| Crystal | Space group | Functional | Result |
|---|---|---|---|
| wurtzite-stannite Cu₂HgSe₄Si | - | HSE | calculated lowest direct bandgap 1.05 eV |
| FeSbV | Cmcm, #63 | r²SCAN | volume 15.4 Å^3/atom |